Calculated properties

Within r²SCAN+rVV10, Ba2Ni (P6_3mc) is found to have a σ_abs/V for a small spherical nanoparticle in water at λ = 400–700 nm of 26 μm²/μm³ and a σ_abs/V for a small spherical nanoparticle in water at λ = 700–1350 nm of 8.7 μm²/μm³.
Ti2V2Zn (I4/mmm) was studied in DFT (r2SCAN), where its σ_abs/V for a small spherical nanoparticle in water at λ = 400–700 nm equals 12 μm²/μm³ and its σ_abs/V for a small spherical nanoparticle in water at λ = 700–1350 nm equals 4.9 μm²/μm³.
CrRh2Zn (P4/mmm) was studied in DFT (r2SCAN), where its σ_abs/V for a small spherical nanoparticle in water at λ = 400–700 nm equals 12 μm²/μm³ and its σ_abs/V for a small spherical nanoparticle in water at λ = 700–1350 nm equals 3.4 μm²/μm³.
Sr2Mg3In4Al (P-4m2) was studied in DFT (r2SCAN), where its σ_abs/V for a small spherical nanoparticle in water at λ = 400–700 nm equals 13 μm²/μm³ and its σ_abs/V for a small spherical nanoparticle in water at λ = 700–1350 nm equals 5.8 μm²/μm³.
Within DFT (r2SCAN), Y3Pd3Al2 (P6_3/mcm) is found to have a σ_abs/V for a small spherical nanoparticle in water at λ = 400–700 nm of 20 μm²/μm³ and a σ_abs/V for a small spherical nanoparticle in water at λ = 700–1350 nm of 6.5 μm²/μm³.
Within DFT (r2SCAN), TiVC2 (R-3m) is found to have a σ_abs/V for a small spherical nanoparticle in water at λ = 400–700 nm of 9.5 μm²/μm³ and a σ_abs/V for a small spherical nanoparticle in water at λ = 700–1350 nm of 7.3 μm²/μm³.
Within DFT (r2SCAN), CuAg2Zn (P4mm) is found to have a σ_abs/V for a small spherical nanoparticle in water at λ = 400–700 nm of 35 μm²/μm³ and a σ_abs/V for a small spherical nanoparticle in water at λ = 700–1350 nm of 1.1 μm²/μm³.
Within DFT (r2SCAN), HfTi2Rh5 (Pbam) is found to have a σ_abs/V for a small spherical nanoparticle in water at λ = 400–700 nm of 8.7 μm²/μm³ and a σ_abs/V for a small spherical nanoparticle in water at λ = 700–1350 nm of 3.4 μm²/μm³.